1. Zn₂Cd₃SSe₄ (Imm2, orthorhombic): GLLB-SC hole effective mass (harmonic mean over directions) 0.331 mₑ